{"formula": "In4Sn4Bi3Sb", "sg": "P-43m", "xc": "rMS-RPBEl", "energy of mixing from InSnBi and InSnSb in the F-43m structure [meV/atom]": 0.406}
{"formula": "In2Sn2BiSb", "sg": "P-4m2, tetragonal", "xc": "rMS-RPBEl", "energy of mixing from InSnBi and InSnSb in the F-43m structure [meV/atom]": -0.753}